Simulation summary

- TaSi5C6 in P3m1: PET-OMAD-S (machine-learned potential) elastic constant C44 47.03 GPa
- CHfNTi in R-3m, uniaxially strained by +1% along [11-20]: PBE N(E) within ~0.2 eV of E_F 0.314 states/eV per atom
- Ir2PdPtSi4 in Pm, +0.8% (001) biaxial strain: r2SCAN unit-cell parameter a 5.510 angstrom, cell length b 3.554 angstrom, lattice parameter c 6.027 angstrom, crystallographic density D_x 11.23 g/cc, mean NN distance 2.411 angstrom, shortest center-to-vertex distance in the Pt coordination polyhedron 2.442 angstrom
- ordered Sc0.5Al0.5N in P3m1: r2SCANh calculated band gap 3.94 eV